DFT results

Task: estimate the DFT (r2SCAN) result for CuInZrSe3 (Cmcm).
Answer: electric field gradient (EFG) Vzz at copper nuclei 0.82 ×10²¹ V/m², quadrupole asymmetry parameter for copper 0.27, magnitude of the Cu quadrupole coupling constant 4.36 MHz, highest ν_NQR(Cu) 2.20 MHz, electric field gradient (EFG) Vzz at indium nuclei 1.28 ×10²¹ V/m² and quadrupole asymmetry parameter for indium 0.94

Q: What does DFT (r2SCAN) give for CrV12Si3 (Pmmm, #47)?
A: The electric field gradient (EFG) Vzz at chromium nuclei is -1.01 ×10²¹ V/m², the quadrupole asymmetry parameter for chromium is 0.05, the magnitude of the Cr quadrupole coupling constant is 3.65 MHz and the highest ν_NQR(Cr) is 1.82 MHz.

Q: What does DFT (r2SCAN) give for PtMgGd (P-62m, #189)?
A: The electric field gradient (EFG) Vzz at gadolinium nuclei is 4.34 ×10²¹ V/m², the quadrupole asymmetry parameter for gadolinium is 0.40, the magnitude of the Gd quadrupole coupling constant is 133 MHz, the highest ν_NQR(Gd) is 68.3 MHz, the electric field gradient (EFG) Vzz at magnesium nuclei is 0.68 ×10²¹ V/m² and the quadrupole asymmetry parameter for magnesium is 0.76.

Task: estimate the r2SCAN+rVV10 result for WMoSe4 (P-6m2).
Answer: electric field gradient (EFG) Vzz at tungsten nuclei -17.5 ×10²¹ V/m², quadrupole asymmetry parameter for tungsten 0.00, electric field gradient (EFG) Vzz at molybdenum nuclei -7.11 ×10²¹ V/m², quadrupole asymmetry parameter for molybdenum 0.00, magnitude of the Mo quadrupole coupling constant 3.78 MHz and highest ν_NQR(Mo) 1.13 MHz

Q: What does r2SCAN+rVV10 give for LaTl2RbI6 (R3, #146)?
A: The electric field gradient (EFG) Vzz at rubidium nuclei is 1.91 ×10²¹ V/m², the quadrupole asymmetry parameter for rubidium is 0.00, the magnitude of the Rb quadrupole coupling constant is 6.17 MHz, the highest ν_NQR(Rb) is 3.09 MHz, the electric field gradient (EFG) Vzz at lanthanum nuclei is -0.82 ×10²¹ V/m² and the quadrupole asymmetry parameter for lanthanum is 0.00.

Q: What does DFT (r2SCAN) give for FrIF6 (R-3, #148)?
A: The electric field gradient (EFG) Vzz at francium nuclei is 9.96 ×10²¹ V/m², the quadrupole asymmetry parameter for francium is 0.00, the electric field gradient (EFG) Vzz at iodine nuclei is -0.35 ×10²¹ V/m², the quadrupole asymmetry parameter for iodine is 0.00, the magnitude of the I quadrupole coupling constant is 5.82 MHz and the highest ν_NQR(I) is 1.75 MHz.

Q: What does DFT (r2SCAN) give for CuHf2Ge2 (C2/m, #12)?
A: The electric field gradient (EFG) Vzz at copper nuclei is -1.84 ×10²¹ V/m², the quadrupole asymmetry parameter for copper is 0.73, the magnitude of the Cu quadrupole coupling constant is 9.80 MHz and the highest ν_NQR(Cu) is 5.32 MHz.

Task: estimate the DFT (r2SCAN) result for PrSi (Pnma).
Answer: electric field gradient (EFG) Vzz at silicon nuclei -2.93 ×10²¹ V/m² and quadrupole asymmetry parameter for silicon 0.67

Task: estimate the r2SCAN+rVV10 result for Rb2Te2Se3 (C2/m, #12).
Answer: electric field gradient (EFG) Vzz at rubidium nuclei -1.84 ×10²¹ V/m², quadrupole asymmetry parameter for rubidium 0.97, magnitude of the Rb quadrupole coupling constant 5.94 MHz, highest ν_NQR(Rb) 3.40 MHz, electric field gradient (EFG) Vzz at tellurium nuclei -39.4 ×10²¹ V/m² and quadrupole asymmetry parameter for tellurium 0.83

Task: estimate the DFT (r2SCAN) result for Sc3SbPO (P21/m).
Answer: electric field gradient (EFG) Vzz at oxygen nuclei 0.53 ×10²¹ V/m², quadrupole asymmetry parameter for oxygen 0.75, magnitude of the O quadrupole coupling constant 0.325 MHz and highest ν_NQR(O) 0.090 MHz

Q: What does DFT (r2SCAN) give for La2Pd4Zn3Ge (P-4m2)?
A: The electric field gradient (EFG) Vzz at lanthanum nuclei is 3.00 ×10²¹ V/m², the quadrupole asymmetry parameter for lanthanum is 0.37, the magnitude of the La quadrupole coupling constant is 14.9 MHz, the highest ν_NQR(La) is 3.16 MHz, the electric field gradient (EFG) Vzz at germanium nuclei is -2.16 ×10²¹ V/m² and the quadrupole asymmetry parameter for germanium is 0.00.

Task: estimate the DFT (r2SCAN) result for Pd6BaSi4 (P-6m2, #187).
Answer: electric field gradient (EFG) Vzz at barium nuclei -0.89 ×10²¹ V/m², quadrupole asymmetry parameter for barium 0.00, magnitude of the Ba quadrupole coupling constant 5.07 MHz and highest ν_NQR(Ba) 2.54 MHz